First-principles data

CdSnAsP (space group I212121), Cd vacancy | HSE06 | ε(1+/0) − Ev 0.36 eV | Ec − ε(1+/0) 0.38 eV | ε(0/2−) − Ev 0.37 eV | Ec − ε(0/2−) 0.38 eV